crystal; space group; case; functional; remark; axial ⁹¹Zr hyperfine coupling b (A∥ = a + 2b) [MHz]
monoclinic ZrO2; P21/c; Si on Zr's site next to Sr on Zr's site, charge -1, spin 1/2, about C1 symmetry, nucleus: Zr with 7 O at 2.07 to 2.28 Å, 2.17 Å from the atom with the most spin; PBEsol on HSE06 geometries; "this charge is never the stable one; the isotropic part lacks core polarization"; -1.64